Simulation summary

Pd$_3$AuSb$_8$ (space group R-3), (0001) surface, 3.8 Å thick film by GGA-PBEsol → work function 4.30 eV
PtPd$_2$Au (space group R-3m), (10-10) surface, 8.0 Å thick film by HSE → work function 5.25 eV
CaZrIr$_2$ (space group P4/mmm), (110) surface, 9.1 Å thick film by v2-sregTM → work function 3.85 eV
Ni$_2$AuZn (space group Pmmn), (100) surface, 4.2 Å thick film by LDA (remark: doubtful) → work function 5.03 eV
VCuAl, (001)-oriented slab, thickness ≈ 8 Å, Mn substituted for the outermost Cu by rev-vdW-DF2+SOC → work function 4.02 eV
Nb$_3$CN$_2$ (space group Immm), (001) surface, 9.4 Å thick film by GGA-PBEsol → work function 3.53 eV
La2Mn2CGe2 (space group C2/m), (010) surface, 4.1 Å film by r²SCAN (remark: doubtful) → work function 2.95 eV
MgZn2O3, (10-10) film, about 10 Å thick ({211} on the underlying cubic axes) by LDA → work function 5.53 eV
HfPdCu (space group I4mm), (100) surface, 8.4 Å film by HSE → work function 4.05 eV
SrCa3Rh (space group P-1), (001) surface, 21.1 Å film by r2SCAN+SOC → work function 2.61 eV
RhAu$_8$ (space group I4/mmm), (001) surface, 8.1 Å thick film by HSE → work function 5.12 eV
MoAl (space group P4/nmm), (100) surface, 8.0 Å thick film by HSEsol → work function 4.10 eV
MnCo$_3$Al$_2$ (space group P4/mmm), (101) surface, 5.4 Å thick film by HSE (remark: doubtful) → work function 3.94 eV
YCuPb (space group P6$_3$mc), (10-10) surface, 15.8 Å thick film by HSE → work function 4.36 eV
RhSn4 (space group I41/acd), (110) surface, 6.6 Å film by r2SCAN+D3(BJ)-ATM → work function 4.43 eV
TiTaZnC, (11-20)-oriented slab, thickness ≈ 9 Å, indices referred to the ordered cell, Zr substituted for the outermost Ti by r²SCAN → work function 2.94 eV
CoPd, (0001)-oriented slab, roughly 8 Å in thickness, corresponding to a {111} face of the cubic parent by PBEsol+SOC → work function 5.07 eV
Ta$_3$TiC$_4$ (space group R-3m), (11-20) surface, 6.2 Å thick film by GGA-PBEsol → work function 4.27 eV
LaZn$_2$In, (001)-oriented slab, thickness ≈ 8 Å, indices referred to the ordered cell, Cd substituted for the outermost In by BEEF-vdW → work function 3.88 eV
ScMoO2 (space group R-3m), (10-10) surface, 3.5 Å film by LDA → work function 4.28 eV
ZrCoNiZn (space group F-43m), (110) surface, 4.2 Å thick film by HSE → work function 3.66 eV
MnNiP (space group P4/nmm), (001) surface, 11.6 Å thick film by LDA → work function 3.40 eV
SrRuGa (space group P4/nmm), (101) surface, 7.5 Å thick film by r²SCAN → work function 3.66 eV
NpNi$_2$Ge$_2$ (space group I4/mmm), (100) surface, 4.0 Å thick film by r²SCAN (remark: not the ground state) → work function 4.33 eV